Simulation summary

r2SCAN with spin–orbit coupling + Boltzmann transport with a constant mean free path gives W (space group Im-3m) (r2SCAN structure) (remark: not checked against measurements) a transverse orbital magnetoresistance Δρ/ρ at Bλ = 100 T nm (averaged over three axes) of 0.47 %, a transverse orbital magnetoresistance Δρ/ρ at Bλ = 1000 T nm (averaged over three axes) of 29 %, a longitudinal orbital MR (three-axis average, field × mean free path = 100 T nm) of 0.032 % and a longitudinal orbital MR (three-axis average, field × mean free path = 1000 T nm) of 0.83 %.

r2SCAN+rVV10 gives a C atom (bonded to 3 H and C) of intact adsorbed EtSH on bare CoSi2(111), ending in a Si-Co-Si trilayer (coverage 0.91 per nm²) a C–H bond length of 1.09 Å, a C–C bond length of 1.51 Å and a height relative to the topmost heavy atom of the surface before adsorption of 4.2 Å.

PBEsol ΔSCF on r2SCAN+rVV10 geometries gives a C atom (bonded to 3 H and N; C-N 1.45 Å) of intact adsorbed HfCp(NMe2)3 on O-covered Mo(110) (0.50 ML, threefold sites, 2×1) (coverage 0.89 per nm²) (remark: its lab check passed, but had no case like this; at best metastable, as a reacted form is lower; the hole is probably overscreened in this small cell) a C 1s core-level binding energy relative to E_F (calibrated against one experimental peak) of 285.10 eV.

r²SCAN gives an In atom (neighbours O at 2.13, 2.18, 2.19, 2.21 and 2.22 Å; nearest metal Zn at 3.12 Å; 2.1 Å from the defect) at an O vacancy (charge +1; the missing O was bonded to 1 In, 1 Ga and 2 Zn; nearest metals Ga at 1.8 Å, In at 2.1 Å, Zn at 2.3 Å, Zn at 2.5 Å and In at 3.6 Å) in a-InGaZnO₄ (cooling rate 270 K/ps) (remark: not checked against measurements; a learned potential made the glass; this method's Ga and In couplings were 30 to 70% too small in two measured radicals; the isotropic part lacks core polarization; this form is never the stable one in HSE06) a ¹¹⁵In hyperfine tensor average (A_xx + A_yy + A_zz)/3 of 685 MHz, an A_min(¹¹⁵In) (hyperfine principal value of smallest magnitude) of 650 MHz, an intermediate-magnitude principal value of the ¹¹⁵In hyperfine tensor of 652 MHz and a principal hyperfine parameter A_ii of ¹¹⁵In (largest in magnitude) of 752 MHz.

RPBE//rev-vdW-DF2 predicts that B20 CoSi (space group P213) has a heat of formation at 298 K from harmonic phonons of -0.552 eV/atom.

r²SCAN predicts that the asymmetric 40.5° grain boundary (5 -14 3)/(-5 -13 6) (Σ23) in fcc Ir has a largest Voronoi-vertex distance to the nearest nucleus of 2.27 Å.

scalar-relativistic CCSD(T) gives an isolated pair of neutral He and In atoms (lowest electronic state found, relative to the separate atoms) (remark: not checked against measurements) an interaction potential at an internuclear distance of 0.3 Å of 863.3 eV, an interaction potential at an internuclear distance of 0.35 Å of 595.0 eV, an interaction potential at an internuclear distance of 0.4 Å of 419.8 eV, an interaction potential at an internuclear distance of 0.45 Å of 303.8 eV, an interaction potential at an internuclear distance of 0.5 Å of 225.6 eV and an interaction potential at an internuclear distance of 0.6 Å of 133.0 eV.

ωB97M-V/C-PCM//B3LYP-D4 gives the HCl-assisted oxidation by H₂O₂ in water of the Si-Ge bond in a Si(GeH₃)(OH)₂-GeH₃ cluster representing SiGe (3 further explicit waters, etchant at 1 mol/L, its parts already together, multistep oxidation) (remark: this method missed its lab check; ωB97M-V's barriers for Ge and SiGe are far above those from measured etch rates) an overall free-energy barrier ΔG‡ (25 °C, largest climb from the reactants or any earlier minimum) of 95.1 kJ mol⁻¹ and a log10(k_Eyring/s⁻¹) per bond at 25 °C with 1 mol/L pre-associated etchant of -3.9.

DLPNO-CCSD(T)/CBS//B3LYP-D4 plus ωB97M-V/SMD solvation gives the aqueous reaction HF + SiH2(GeH3)2 → SiH2F(GeH3) + GeH4 (undissociated molecules at 1 mol/L in pure water, no explicit solvent) (remark: checked against only a few measurements; the continuum hydrates HF too weakly) a ΔG of reaction (25 °C) of -86.2 kJ mol⁻¹.

RPBE//rev-vdW-DF2 predicts that the reaction ring-C6* → chain-C6* on Al/Ir-terminated IrAl(110) (chain-C6: a chain of bare carbon atoms, ring-C6: a ring of bare carbon atoms) has a forward activation barrier from the adsorbed reactant of 0.62 eV.

ωB97M-V/SMD//B3LYP-D4 gives the third transition state in the aqueous cleavage of the Si-O bond of Si(OSiH3)(OH)F-OSiH3 (a cluster model of SiO2) by HF with H3O⁺ (3 further explicit waters, etchant at 1 mol/L, its parts already together, associative path; at this point: Si-O breaks) a Wiberg bond order between the central Si and the leaving O of 0.22, a q_IAO(central Si) of 2.00 e and an IAO charge on the leaving O of -0.86 e.

transition-state theory on r2SCAN+rVV10 predicts that the reaction SiH3CH3(g) → SiH2CH3* + H* (dissociative adsorption) at the two atoms of one dimer (bare Si and bare Si) on clean Si(001)-(2×1) under +1.5% biaxial strain (2.44 nm² cell) (remark: this method missed its lab check on barriers) has a log10 k (s⁻¹) for barrier crossing from the adsorbed state, 800 °C of 11.0 and a log10 k (s⁻¹) for barrier crossing from the adsorbed state, 1000 °C of 11.2.

rev-vdW-DF2 gives CH₃-covered Al-terminated Al₃Ti(110) (1.4 nm² cell) (remark: not checked against measurements) an adsorption energy per adsorbate averaged over the adlayer, 0.7 per square nanometre, negative if bound of -1.94 eV, an adsorption energy per adsorbate averaged over the adlayer, 4.3 per square nanometre, negative if bound of -1.98 eV and an adsorption energy per adsorbate averaged over the adlayer, 5.7 per square nanometre, negative if bound of -1.94 eV.

scalar-relativistic CCSD(T) gives an isolated pair of neutral H and Hg atoms (lowest electronic state found, relative to the separate atoms) (remark: not checked against measurements) an interaction potential at an internuclear distance of 0.3 Å of 537.9 eV, an interaction potential at an internuclear distance of 0.35 Å of 372.2 eV, an interaction potential at an internuclear distance of 0.4 Å of 264.2 eV, an interaction potential at an internuclear distance of 0.45 Å of 190.7 eV, an interaction potential at an internuclear distance of 0.5 Å of 139.7 eV and an interaction potential at an internuclear distance of 0.6 Å of 77.78 eV.

HSE gives a single W vacancy in suspended monolayer 2H-WS₂ subjected to 2% equibiaxial tension a q at E_F = E_VBM + E_g/2 of 0.00 e, a q_max (stable charge states) of 0.00 e and a lowest thermodynamically stable charge state of -1 e.

rev-vdW-DF2 predicts that the reaction NiCp2(g) + 3 SiH2I2(g) → NiSi2(s) + SiI2(g) + 5 C2H2(g) + 2 H2(g) + 2 HI(g) + 2 I(g) (remark: this method missed its lab check, putting depositions too far uphill) has a ΔE_elec of reaction of 14.34 eV, a free energy of reaction, ΔG_r, at 200 °C and a partial pressure of 1 bar for each gas of 8.46 eV, a free energy of reaction, ΔG_r, at 300 °C and a partial pressure of 1 bar for each gas of 7.35 eV and a free energy of reaction, ΔG_r, at 400 °C and a partial pressure of 1 bar for each gas of 6.24 eV.